Computed values

RbScPo2 (space group R-3m)
functional: r2SCAN+rVV10
electron density-of-states effective mass: 2.1 m_0
NC (300 K): 7.5e+19 cm^-3
energy separation to the next conduction band: 0.88 eV
mh*: 0.37 m_0
hole DOS mass mdh: 0.80 m_0
effective density of states in the valence band at 300 K: 1.8e+19 cm^-3